K2PtSe2 in Immm by r2SCAN+rVV10 => lattice thermal conductivity along the most conductive direction at 300 K (BTE, r2SCAN) 6.17 W/m·K
HgAu2SiTeSe3 in Cm, (001) surface by r2SCAN+rVV10 (remark: may be polar) => surface energy 0.51 J/m2